| Formula | Symmetry | System | Method | Remark | Result |
|---|---|---|---|---|---|
| a CuInP2S6-type monolayer of CuSbP2S6 | - | uniform polarization reversal at fixed lattice | HSE06 on r2SCAN+rVV10 geometries | not checked against measurements; not at this method's own saddle | uniform polarization reversal barrier 193.23 meV per 10-atom cell |
| amorphous Ga-Zn oxide (Ga:Zn = 1:1) | - | O atom (bonded to 1 Ga and 3 Zn; 2.76 Å from the defect) at interstitial H (charge -1; as H on metal; nearest metals Zn at 1.7 Å, Zn at 1.7 Å, Zn at 2.8 Å, Zn at 3.1 Å and Ga at 3.2 Å) | LAK on r2SCAN geometries | such values missed their lab check; a learned potential made the glass; usually not the lowest form at this charge | ¹⁷O quadrupole coupling C_Q (eQV_zz/h) 2.95 MHz |
| intermediate in the gas-phase ligand-exchange reaction ZrCl4 + Al(N(CH3)2)3 → Zr(N(CH3)2)Cl3 + Al(N(CH3)2)2Cl | - | total spin 0, having both the existing and the new bonds | PBE0-D3(BJ)//ωB97X-D3(BJ) | not checked against measurements | ΔH_298 with respect to the isolated reactants -187.1 kJ mol⁻¹ |
| AlN (aluminum nitride) | - | aluminum-site chromium (Cr_Al), charge +1, spin 1, about C3v symmetry, nucleus: Al with 4 N at 1.88 to 1.92 Å, 4.95 Å from the atom with the most spin | PBEsol on HSE06 geometries | - | aluminum-27 nuclear quadrupole coupling eQV_zz/h 3.45 MHz; N↑ − N↓ in the atom's Voronoi cell 0.000 electrons |
| the reaction Ta(CH3)2(NH)Cl2* + H* → Ta(CH3)(NH)Cl2* + CH4* on N-terminated ε-TaN(10-11) | - | - | rev-vdW-DF2 | a lower path, on which other bonds change too, may exist; the barrier may be far too high, as the path may not begin at the reactant's lowest pose | zero-point energy correction to the forward activation energy -0.03 eV |
| Ag-Sn compound Ag3Sn | Pmmn | D0a, b < c < a, (001)[010] shear, other stress components relaxed | r2SCAN | - | lowest phonon frequency on a small supercell's q-grid at shear strain γ = 10.5% (zone-center acoustic modes omitted, negative for an unstable mode) 1.56 THz |
| lone Sb adatom at a square-microfaceted A step on Rh(111) | - | - | transition-state theory on RPBE with PBEsol's prefactor | the same calculation in r2SCAN+rVV10 missed its lab check on barriers | hop frequency per pathway for crossing the descending step at 25 °C 7900 s⁻¹; hop frequency per pathway for crossing the descending step at 100 °C 380000 s⁻¹; hop frequency per pathway for crossing the descending step at 250 °C 3.2e+07 s⁻¹; hop frequency per pathway for crossing the descending step at 400 °C 3.7e+08 s⁻¹ |
| OH-terminated m-ZrO2(-111) (4.5 bridging OH nm⁻²) | - | surface O atom (bonded to H and Zr, and to Al of the adsorbate; 0.9 Å above the adsorbate-free surface's top heavy atom) beside intact adsorbed AlEt3, adsorbate coverage of 0.75 per nm² | HSE06 ΔSCF on r2SCAN+rVV10 geometries | its lab check passed, but had no case like this; a bond of the surface opens | O 1s binding energy (referenced to the vacuum level of the adsorbate-free surface, calibrated to one measured line) 536.42 eV; ΔBE(O 1s) vs. the substrate peak 1.79 eV |